First-principles data

RPBE ΔSCF on r²SCAN+rVV10 geometries predicts that a surface Ir atom (bonded to 9 Ir, and to Cl and Al of the adsorbate; 0.1 Å above the adsorbate-free surface's top heavy atom) beside intact adsorbed AlMe2Cl on bare Ir(111) slab (coverage 0.98 per nm²) (remark: its lab check passed, but had no case like this; partly dissociated, with a bond stretched by over 18%) has a BE(Ir 4f7/2) relative to the Fermi edge with single-line experimental calibration of 60.57 eV and an Ir 4f7/2 BE shift from the substrate signal of -0.24 eV.